First-principles data

clean Ge(001)-(2×1) surface, neutral Ga atom on Ge's site, 1.28 nm² cell | rev-vdW-DF2//r2SCAN+rVV10 (remark: r2SCAN+rVV10 missed its lab check; may include the trapping of the dopant's carrier) | E(top layer) − E(layer 9) -0.29 eV | second-layer (first subsurface layer) segregation energy, referenced to the ninth layer, negative if favourable 0.38 eV | E_seg(9→3), inter-row site, negative = favourable -0.09 eV | third-layer segregation energy under a dimer row, referenced to the ninth layer, negative if favourable 0.00 eV | ΔE(9→4) between dimer rows, negative when favorable -0.04 eV | ΔE_seg (L9 → L4, sub-dimer-row site), <0 favourable 0.04 eV
gas-phase dissociative attachment (e + Si(OH)4 → OH⁻ + Si(OH)3) | ωB97M-V//ωB97X-D3(BJ) (remark: not checked against measurements) | Eth (thermochemical, 0 K) 4.20 eV
Si2N2O (Cmc21), Al on Si's site next to a vacancy of O, charge 0, spin 1/2, about C1 symmetry, nucleus: Si with 1 O at 1.62 Å and 3 N at 1.72 to 1.74 Å, 3.02 Å from the atom with the most spin | r2SCAN on HSE06 geometries (remark: this charge is never the stable one) | net spin within the atom's Voronoi cell 0.007 electrons
Si2H6* + Cl* → SiH3SiH2* + HCl* on Si-terminated tetragonal MoSi2(112) | rev-vdW-DF2 (remark: not checked against measurements) | reaction energy relative to isolated adsorbed species, without coadsorbate interactions 0.60 eV
zinc-blende GeSi (F-43m), Mn on Si's site | HSE06 | nearest-neighbour distance dNN of Mn (neighbour: Ge), charge 0 2.47 Å | Δr(Mn) from the lattice site, q = 0 0.06 Å | nearest-neighbour distance dNN of Mn (neighbour: Ge), charge -1 2.44 Å | Δr(Mn) from the lattice site, q = -1 0.07 Å | nearest-neighbour distance dNN of Mn (neighbour: Ge), charge -2 2.42 Å | Δr(Mn) from the lattice site, q = -2 0.11 Å
isolated neutral Sc–Ga atom pair, lowest electronic state found, relative to the separate atoms | scalar-relativistic CCSD(T) (remark: not checked against measurements) | interatomic potential at 0.2 Å 11867.1 eV | interatomic potential at 0.25 Å 7219.2 eV | interatomic potential at 0.3 Å 4663.7 eV | interatomic potential at 0.35 Å 3185.5 eV | interatomic potential at 0.4 Å 2278.3 eV | interatomic potential at 0.45 Å 1646.3 eV
Ru(0001) surface with a 1/4 ML p(2×2) oxygen adlayer in hcp hollow sites, F atom (bonded to Ru of the surface) of reacted NF3 (split into FN (on Ru) and 2 × F (on Ru)), coverage 0.99 per nm² | r2SCAN ΔSCF on r2SCAN+rVV10 geometries (remark: its lab check passed, but had no case like this; other products may be lower) | BE(F 1s) relative to the Fermi edge with single-line experimental calibration 681.93 eV
m-hafnium dioxide, Bi on the Hf site (Bi_Hf), net spin 0 μB at charge +1 and 1 μB at charge 0 | r2SCAN (remark: one charge is never the lowest (negative U); such barriers missed their lab check, and real ones can be far lower) | ΔEb for electron capture, q = +1 (classical, from potential energy curves along the configuration coordinate) 1.13 eV | electron capture barrier from Marcus theory (initial charge state +1) 1.31 eV
isolated neutral Cu–Rh atom pair, lowest electronic state found, relative to the separate atoms | scalar-relativistic Hartree-Fock (remark: not checked against measurements) | interatomic potential at 1.3 Å 34.13 eV | interatomic potential at 1.4 Å 22.61 eV | interatomic potential at 1.5 Å 15.17 eV | interatomic potential at 1.6 Å 10.06 eV | interatomic potential at 1.8 Å 4.193 eV | interatomic potential at 2 Å 1.560 eV
TiO2 in the rutile structure with Al on 1 of the Ti sites and H on 1 of the interstitial sites in 8 formula units, lowest arrangement found, (001) film at 0% biaxial strain, space group P1, the ideal rutile cell's axes a ≤ b, single domain at 0 K and fixed strain | r2SCAN+rVV10 with PBEsol's Born charges and ε∞ (remark: this method missed its lab check; undoped rutile TiO2 comes out much too soft) | cross-plane relative permittivity εr from the D–E chord between ±1 MV/cm 118 | out-of-plane induced polarization at 1 MV/cm (stiffer sense) 10.21 μC/cm2 | stored energy density at an out-of-plane field of 1 MV/cm in the stiffer direction 4.89 J/cm³
InGaZnO4 in the amorphous phase, Zn atom (neighbours O at 1.86, 2.07 and 2.10 Å; H at 1.59 Å; nearest metal Ga at 2.72 Å; 1.59 Å from the defect) at interstitial H (charge -1; as H on metal; nearest metals Zn at 1.6 Å, Zn at 1.7 Å, Ga at 2.5 Å, Ga at 2.8 Å and In at 3.5 Å) | r2SCAN (remark: such values missed their lab check; a learned potential made the glass; usually not the lowest form at this charge; includes a lasting rearrangement of the glass) | ⁶⁷Zn quadrupole coupling C_Q (eQV_zz/h) -31.6 MHz | quadrupolar asymmetry 0.84
tBuNH2 adsorbed on α-cristobalite SiO2(101) with 4.9 single silanols per nm², coverage 0.61 per nm², intact | RPBE-D3//r2SCAN+rVV10 (remark: the same calculation in r2SCAN+rVV10 missed its lab check) | adsorption energy (negative if bound) -0.94 eV